First-principles data

formula  case  functional  remark  WF of the uncoated surface [eV]
clean Cu(111)  ordered monolayer of the thiol C11H24S (R-SH → RS* + ½ H2, R = undecyl), 5.21 molecules per nm², 2 per cell  rev-vdW-DF2  not checked against measurements  5.07
clean Au(111)  ordered monolayer of the thiol C11H24S (R-SH → RS* + ½ H2, R = undecyl), 3.92 molecules per nm², 2 per cell  BEEF-vdW on rev-vdW-DF2 geometries  not checked against measurements; without the herringbone reconstruction  5.39
clean Co(0001)  ordered monolayer of the phosphonic acid C11H23O3P (R-PO(OH)2 → RPO3H* + ½ H2, R = undec-10-enyl), 3.17 molecules per nm², 1 per cell  optB88-vdW on rev-vdW-DF2 geometries  not checked against measurements; noisy by about 0.05 eV  5.24
bare Mo(110)  ordered monolayer of the thiol C12H26S (R-SH → RS* + ½ H2, R = dodecyl), 4.77 molecules per nm², 1 per cell  optB88-vdW on rev-vdW-DF2 geometries  not checked against measurements; noisy by about 0.05 eV  4.85
clean Ag(111)  ordered monolayer of the thiol C6H5F9S (R-SH → RS* + ½ H2, R = 1H,1H,2H,2H-perfluorohexyl), 2.32 molecules per nm², 1 per cell  BEEF-vdW on rev-vdW-DF2 geometries  not checked against measurements  4.65
clean W(110)  ordered monolayer of the phosphonic acid C12H24F3O3P (R-PO(OH)2 → RPO3H* + ½ H2, R = 12,12,12-trifluorododecyl), 4.72 molecules per nm², 1 per cell  optB88-vdW on rev-vdW-DF2 geometries  not checked against measurements; noisy by about 0.05 eV  5.07